Calculated properties

protolytic elimination of HCl from WCl4I2 + HI to form WCl3I3 in the gas phase by ωB97M-V//ωB97X-D3(BJ) (remark: this method missed its lab check on transition metals' reaction enthalpies) => ΔHr(T = 298 K) 15.9 kJ mol⁻¹, reaction Gibbs energy ΔrG at 100 °C and 1 bar 12.3 kJ mol⁻¹, reaction Gibbs energy ΔrG at 200 °C and 1 bar 11.7 kJ mol⁻¹, reaction Gibbs energy ΔrG at 300 °C and 1 bar 11.1 kJ mol⁻¹, reaction Gibbs energy ΔrG at 400 °C and 1 bar 10.6 kJ mol⁻¹
gaseous Te(NEtMe)2, name: bis(ethylmethylamido)tellurium by binary-encounter-Bethe (BEB) theory on G0W0 levels//ωB97X-D3(BJ) (remark: this method missed its lab check) => peak value of the total electron ionisation cross-section Q_ion 28.9 Å²
the aqueous equilibrium [Fe(C3H3O4)(H2O)5]⁺ ⇌ [Fe(C3H2O4)(H2O)4] + H2O + H⁺, ligand, in any protonation state: malonate by PBE0-D3(BJ)/SMD//B3LYP-D4 with no outer waters and a literature proton hydration energy (remark: the same calculation in ωB97M-V/SMD missed its lab check; the method's mean absolute error on like measurements is 4.1 log units) => ionisation constant pKa at 25 °C 2.6
hexagonal GaN, iron–phosphorus complex (FeGa–PN), charge +1, spin 2, about C3v symmetry, nucleus: Ga with 4 N at 1.94 to 1.99 Å, 4.76 Å from the atom with the most spin by HSE06 (remark: may be spin-contaminated; the isotropic part lacks core polarization) => smallest-magnitude principal value of the ⁶⁹Ga hyperfine tensor 0.36 MHz, middle principal value of A(⁶⁹Ga) by magnitude 0.36 MHz, largest-magnitude principal value of the ⁶⁹Ga hyperfine tensor 1.80 MHz
α-quartz SiO2(10-10) with 7.6 vicinal silanols per nm², after replacing 0.8 OH per nm² by Cl, A = 1.31 nm² per surface cell by r²SCAN+rVV10 => number of back bonds broken in the simulation cell 0
ferroelectric LiNbO3 (R3c), interstitial Ta by HSE06 (remark: a lower state may be missing; spin-orbit coupling matters here, and is left out; less sure for a partly filled d or f shell; an unsure finite-size correction; a charge may not be stable; the host's gap is unsure; the guest may have taken a host atom's site; this method missed its lab check) => E_CBM - E(+4/+5) 0.94 eV
amorphous gallium-zinc oxide (1:2 Ga:Zn), O atom (bonded to 1 Ga and 2 Zn; 2.45 Å from the defect) at interstitial H (charge -1; as a hydroxyl; nearest metals Zn at 2.2 Å, Zn at 2.4 Å, Zn at 2.4 Å, Zn at 2.4 Å and Zn at 2.7 Å) by LAK on r²SCAN geometries (remark: such values missed their lab check; a learned potential made the glass; metals trap two of the electrons, and in HSE06 such forms are almost never as stable as charge +1; includes a lasting rearrangement of the glass) => ¹⁷O quadrupole coupling C_Q (eQV_zz/h) 3.92 MHz
SiC (F-43m), V substituting for Si at the C core of the Lomer edge dislocation, Burgers vector 1/2⟨110⟩, line along ⟨110⟩, glide plane (001), core structure: 5/7 ring, one defect per 12.3 Å of line by r²SCAN (remark: this method missed its lab check in Si; may be much too strong, as the cell's other dislocations add to the shear; the crystal between the cell's cores is strongly sheared) => Eb to the dislocation (Eb > 0 attractive), EF at midgap, q_core = 0, q_bulk = +1 0.78 eV, segregation energy to the dislocation for charge state +1, sign chosen so that positive means attraction 0.49 eV, segregation energy to the dislocation for charge state 0, sign chosen so that positive means attraction 0.99 eV
cluster of 3 silver atoms on hydroxylated monoclinic HfO2(-111) with terminal and bridging OH densities of 2.3 and 2.3 per nm², energetically best mounded or standing shape by r²SCAN+rVV10 => shortest intracluster Ag–Ag distance 2.58 Å, nearest-neighbour distance to surface O 2.27 Å, cluster net charge from Bader analysis 0.07 e, total Hirshfeld spin moment of the cluster 0.7 Bohr magnetons, adhesion energy from a single-point free-cluster reference at the supported geometry (positive if bound) 2.07 eV
solid ZrF4 (C2/c), etch reaction ZrF4(s) + 2 NMe3(g) → ZrF4(NMe3)2(g) by r²SCAN+rVV10 => overall reaction energy per atom removed 0.37 eV
amorphous gallium-zinc oxide (5:1 Ga:Zn), O atom (bonded to 3 Ga; 3.91 Å from the defect) at interstitial H (charge -1; as a hydroxyl; nearest metals Ga at 2.3 Å, Ga at 2.4 Å, Ga at 2.6 Å, Ga at 2.7 Å and Zn at 3.1 Å) by r²SCAN (remark: not checked against measurements; a learned potential made the glass; metals trap two of the electrons; without the cell's charged background, about 0.2 eV higher per unit of positive charge; with the core hole its sign may differ) => O 1s BE shift (initial state only) vs. mean O BE of the defect-free film -0.42 eV, O 1s BE shift (initial state only, same atom, defective minus pristine) -0.21 eV
amorphous In-Ga-Zn oxide (In:Ga:Zn = 4:1:1), O atom (bonded to 5 In; 3.20 Å from the defect) at an O vacancy (charge +2; the missing O was bonded to 3 In and 2 Zn; nearest metals In at 2.3 Å, Zn at 2.5 Å, In at 2.5 Å, Zn at 2.5 Å and In at 2.6 Å) by r²SCAN (remark: such values missed their lab check; a learned potential made the glass; includes a lasting rearrangement of the glass) => ¹⁷O quadrupole coupling C_Q (eQV_zz/h) 2.62 MHz, EFG asymmetry parameter η 0.32
fluorinated m-HfO2(-111), F areal density 18.3 × 10¹⁴ cm⁻², reaction HfH* + F* + H2(g) → HfH2* + HF(g) at a top Hf atom (originally bonded to 6 F; already out on the surface, 6.3 Å from its lattice site), reconstructed surface, 1.31 nm² cell by ωB97M-V//r²SCAN+rVV10 (remark: not checked against measurements; includes a rearrangement of the surface; the surface has many rebuilt forms, and lower ones may exist; the surface is metastable, as it has a lower form) => energy change on ligand uptake 1.90 eV
B-Nb2O5 (C2/c), Bi on Nb's site by HSE06 (remark: spin-orbit coupling matters here, and is left out; the host's gap is unsure) => E(0/+1) - E_VBM 0.73 eV, E_CBM - E(0/+1) 3.36 eV, E(-2/0) - E_VBM 2.24 eV, E_CBM - E(-2/0) 1.84 eV
H-passivated 2×1 Ge(100) surface with each dimer atom capped by a single H, recoil ejection of Ge from the surface, Ge launched straight out along the surface normal, 4×Ge-Ge bonds, 2.72 Å under the highest atom, A = 1.28 nm², T = 0 K by r²SCAN molecular dynamics (remark: this method missed its lab check on differences between elements' cohesive energies; it probably has to squeeze past another atom) => min. recoil energy required for ejection 10.7 eV, threshold recoil energy as a multiple of the removal energy without relaxation 1.40
A-type La2O3, germanium–hydrogen complex (Ge(La)–H(i)), charge +2, C1 symmetry, local vibrational mode: the 2nd highest of 3 found about its light atoms, a bend or wag of H across its bond to O by PBEsol at r²SCAN's lattice => harmonic frequency 941 1/cm
an O vacancy near the interface of SiO2 on the polar faces of GaN, 3.0 Å into the amorphous SiO2 from interface 1, the Ga face, (0001), of GaN against SiO2, total charge 0, reaction: among the atoms of Si-Si + HF, a step that breaks Ga-F, Si-Si and O-H and forms Ga-H, Si-F and Si-F by RPBE (remark: one path at one site in one model; not checked against measurements) => energy of the reaction-path starting point relative to the neutral site and HF at infinite separation -0.22 eV, energy of the final state with respect to the neutral site plus free HF -1.18 eV
amorphous multicomponent oxide with In, Ga and Zn cations in a mole ratio of 1:4:1, Ga atom (bonded to 4 O; 3.30 Å from the defect) at interstitial H (charge +1; as a hydroxyl; nearest metals Zn at 2.4 Å, Ga at 2.5 Å, Ga at 2.5 Å, In at 2.7 Å and In at 2.8 Å) by r²SCAN (remark: such values missed their lab check; a learned potential made the glass) => ⁷¹Ga quadrupole coupling C_Q (eQV_zz/h) -12.6 MHz, EFG asymmetry parameter η 0.24
the reaction HfCp2Cl* → HfCpCl* + (Cp)* on Hf/N-terminated HfN(100) by RPBE//rev-vdW-DF2 (remark: this method puts whole depositions too far uphill) => reaction energy with each species adsorbed separately -0.70 eV
bilayer of boron phosphide on WSSe (Se-W-S from the bottom) with its upper layer shifted 5/6 of the cell's long diagonal from AbA Ac stacking, sites lettered from the bottom, anions in capitals, strained to a common lattice, AbA Ba is at 1/3 by r²SCAN+rVV10 (remark: not checked against measurements) => stacking energy relative to AbA Ba 6.84 meV per unit cell, perpendicular distance between facing atomic planes of neighbouring layers 3.601 Å, electrostatic potential difference (vacuum above minus vacuum below) -604.9 mV
hydroxylated monoclinic ZrO2(-111), with 2.3 terminal OH, 2.3 bridging OH and 2.3 H2O per nm², surface O atom (bonded to H and Zr, and to In of the adsorbate; level with the adsorbate-free surface's top heavy atom) beside the adsorbed product of the step O-H* + InMe3 → O-InMe2* + CH4, coverage 0.75 per nm² by HSE06 ΔSCF on r²SCAN+rVV10 geometries (remark: its lab check passed, but had no case like this; the product may have lower forms) => EB(O 1s) (adsorbate-free surface E_vac = 0, calibrated to one experimental line) 536.05 eV, O 1s chemical shift referenced to the substrate's own O 1s line 1.54 eV
amorphous ZrO2 between TiN(001) electrodes with 5.2 more O per nm², O atom (bonded to 1 H at 0.98 Å, 1 Ti at 2.18 Å and 2 Zr at 2.32 to 2.50 Å; bonded to the added H; 2.0 Å into the amorphous ZrO2 from the electrode's outer plane) at interstitial H (2.0 Å into the amorphous ZrO2 from the electrode's outer plane) in a stack by r²SCAN ΔSCF (remark: atoms' shifts narrowly missed their lab check; one small model of the interface; the oxide's binding energies are probably too high) => Fermi-level-referenced O 1s binding energy (calibrated with one measured line) 531.78 eV
w-AlN, oxygen–silicon complex (ON–SiAl), charge -1, spin 1/2, about Cs symmetry, nucleus: Al with 4 N at 1.88 to 1.90 Å, 3.26 Å from the atom with the most spin, mean of 2 alike by r²SCAN on HSE06 geometries => ²⁷Al quadrupolar coupling constant 2.15 MHz, net unpaired spin inside the atomic Voronoi polyhedron 0.011 electrons
a 6-layer stack of WS2 in AbA CaC AbA CaC AbA BcB stacking, sites lettered from the bottom, anions in capitals by optB86b-vdW (remark: not checked against measurements) => separation of the closest atomic planes of layers 1 and 2 (numbered bottom to top) 3.067 Å, separation of the closest atomic planes of layers 2 and 3 (numbered bottom to top) 3.065 Å, separation of the closest atomic planes of layers 3 and 4 (numbered bottom to top) 3.065 Å, separation of the closest atomic planes of layers 4 and 5 (numbered bottom to top) 3.065 Å, separation of the closest atomic planes of layers 5 and 6 (numbered bottom to top) 3.067 Å